First-principles data

formula; space group; functional; result
CaSc2ZrO6; R-3; r²SCAN+rVV10; energy of formation -3.69 eV per atom
tetragonal K2MgSiTe4; #82; HSE06; calculated smallest direct gap 2.505 eV